Computed values

Within r2SCAN meta-GGA, Sc$_{5}$As$_{4}$S (Immm, No. 71) is found to have a zz component of the S electric-field-gradient tensor in its principal axis system of 0.67 ×10²¹ V/m², an EFG asymmetry (S) of 0.37, a magnitude of C$_{Q}$(S) of 1.13 MHz and a max. NQR freq. (S) of 0.577 MHz.
Within r2SCAN meta-GGA, α-Ti$_{2}$Se is found to have a ρλ along the worst axis of 51.5 ×10⁻¹⁶ Ω m².
Within r2SCAN meta-GGA, TbRe$_{2}$SiC (Cmcm, No. 63) is found to have a small-sphere absorption in water over the 400–700 nm range of 16 μm²/μm³ and a small-sphere absorption in water over the 700–1350 nm range of 4.9 μm²/μm³.
CaGa$_{2}$VO$_{6}$ (C2/c, No. 15) was studied in r2SCAN+U shifted to the HSE06 gap, where its refractive index at 589 nm in a direction 8° from the a axis equals 1.82, its n (E ∥ b, λ = 589 nm) equals 1.86 and its refractive index approximately perpendicular to (001) at a wavelength of 589 nm equals 1.92.
Na4SbO5 (I4) was studied in r2SCAN meta-GGA, where its hole effective mass in the ab plane equals 3.6 mₑ and its effective mass of holes in the c direction equals 4.6 mₑ.
KThCu$_{2}$P$_{2}$ (P-3m1, No. 164) was studied in r2SCAN meta-GGA, where its cell volume per atom equals 21.0 Å^3/atom.
Within r2SCAN meta-GGA, CaSc$_{2}$In$_{3}$ (P4/mmm, No. 123) is found to have an avg. Im ε$_{inter}$ for λ from 800 to 2500 nm of 35.
Within r2SCAN+U+rVV10, CoAu$_{2}$F$_{8}$ (C2/m, No. 12) is found to have an elastic stiffness C11 of 83.8 GPa, an elastic stiffness C12 of 33.5 GPa, an elastic stiffness C13 of 59.9 GPa, an elastic stiffness C22 of 155 GPa, an elastic stiffness C23 of 53.8 GPa and an elastic stiffness C33 of 202 GPa.
Cs$_{3}$CePu$_{2}$S$_{6}$ (C2/m, No. 12) was studied in r2SCAN+rVV10, where its mean Cs Bader volume equals 36.6 Å³, its mean Ce Bader volume equals 20.8 Å³, its mean Pu Bader volume equals 21.1 Å³ and its mean S Bader volume equals 32.5 Å³.
Within r2SCAN meta-GGA, SrMgBe$_{2}$F$_{8}$ (C2/m, No. 12) is found to have a m$_{h}$* along b of 1.9 mₑ and a hole eff. mass (a direction) of 5.3 mₑ.
Ni$_{6}$OF$_{11}$ (Amm2, No. 38) was studied in r2SCAN+U, where its minimum nickel–oxygen bond distance d$_{min}$ equals 1.93 Å and its minimum nickel–fluorine bond distance d$_{min}$ equals 1.98 Å.
Within r2SCAN meta-GGA, Sc$_{4}$CuAl$_{3}$ (P4/mmm, No. 123) is found to have a reflectance at a wavelength of 450 nm of 51 %, a reflectance at a wavelength of 550 nm of 55 %, a reflectance at a wavelength of 633 nm of 56 % and a reflectance at a wavelength of 650 nm of 56 %.